ZnSnAsP (001) (space group I2$_{1}$2$_{1}$2$_{1}$) was studied in r2SCAN (remark: may be polar), where its E$_{surf}$ equals 0.96 J/m^2.
KZnSb (space group P6$_{3}$/mmc) was studied in r2SCAN, where its total magnetic moment per atom equals 0.00 μ_B/atom.
Within Boltzmann equation in r2SCAN, ZnGaAsS (space group R3m) is found to have a proportion of κ$_{L}$ due to wave-like phonon tunnelling at room temperature (Boltzmann equation, r2SCAN) of 0.54 %, a ratio of the largest to the smallest principal lattice thermal conductivity at room temperature calculated with r2SCAN of 1.02, a lattice thermal conductivity along the least conductive direction at room temperature (r2SCAN) of 19.94 W m⁻¹ K⁻¹, a mean relative phonon linewidth at room temperature (r2SCAN) of 1.4 % and a mean κ$_{lat}$ at room temperature obtained by solving the phonon Boltzmann equation with r2SCAN force constants of 20.26 W m⁻¹ K⁻¹.
Within r2SCAN+U with the gap of HSE06, with independent particles, Mn(SeO$_{3}$)$_{2}$ (space group P2$_{1}$/c) is found to have an optical constant k of the film at 365 nm of 0.10 and a film refractive index at 365 nm of 2.57.
Within HSEsol, ZrSnO$_{4}$ (space group Cmmm) is found to have a total magnetic moment per atom of 0.00 μ_B/atom.
Sr$_{5}$Ta$_{2}$O$_{10}$ (100) (space group P2$_{1}$) was studied in r2SCAN (remark: perhaps lowered by a distortion), where its E$_{surf}$ equals 0.86 J/m^2.
Ca$_{8}$MnFe$_{2}$N$_{8}$ (space group C2/m) was studied in r2SCAN, where its G equals 49 GPa and its Young's modulus (Y) equals 122 GPa.
BaAl2O(BO3)2 (space group R32) (gap: HSE06, wavelength: 420, thickness: 500) was studied in an independent-particle absorption spectrum (r2SCAN, shifted to HSE06's gap), where its calculated optical absorption edge minus bandgap equals 0.41 eV, its index of refraction at 420 nm equals 1.56 and its optical anisotropy Δn (420 nm) equals 0.043.
Within r2SCAN, Tb$_{2}$Co$_{3}$Ge$_{5}$ (101) (space group Ibam) is found to have a vacuum work function of 4.12 eV.
Tb$_{2}$Te$_{3}$ (space group Fddd) was studied in HSE06 (remark: 4f levels left out), where its calculated minimum direct band gap equals 1.20 eV.
Within HSE06, of the electrons alone, at long wavelengths, LuZn3N3 (space group P63/mmc) is found to have a birefringence Δn of 0.006 and an optical refractive index of 2.575.
Within Meep, on r2SCAN, FeIr4 (space group I4/m) is found to have a wire-grid PER at 248 nm of 25.7 dB and a wire-grid transmission for the passed polarisation at 248 nm of 57 %.
Within r2SCAN, KMgBO$_{3}$ (space group P2$_{1}$3) is found to have a κ$_{L}$ along a at room temperature (BTE, r2SCAN) of 2.43 W m⁻¹ K⁻¹, a component of the lattice thermal conductivity tensor along b at room temperature (DFT-r2SCAN, BTE) of 2.43 W m⁻¹ K⁻¹, a r2SCAN BTE lattice thermal conductivity along c at room temperature of 2.43 W m⁻¹ K⁻¹, a phonon mean free path at 50% cumulative lattice thermal conductivity at room temperature (BTE, r2SCAN) of 13.6 nm, a directionally averaged lattice thermal conductivity κ$_{l}$ at room temperature for a monoisotopic composition (Peierls–Boltzmann equation, r2SCAN) of 2.44 W m⁻¹ K⁻¹ and a r2SCAN BTE 4ph share of heat-carrying phonon scattering at room temperature of 11.7 %.
Within r2SCAN, Y$_{2}$Ti$_{2}$O$_{7}$ (12-1) (space group P2$_{1}$/c) is found to have an E$_{vac}$ − E$_{VBM}$ of 6.37 eV.
Within vdW-DF3-opt2, Pb$_{3}$CdSe$_{4}$ (space group Pm-3m) is found to have a ΔE$_{f}$ of -0.50 eV per atom.
Sn2P2Se6 (space group P21/c) (temperature: 600, bands: hse06, carriers: electrons, doping: 19) was studied in r2SCAN's bands fitted to HSE06's (with spin-orbit coupling), where its HSE06+SOC band gap of the bands used equals 1.67 eV.